Li2SrMgF6 [R3] by r2SCAN -> ΔHf -3.61 eV atom⁻¹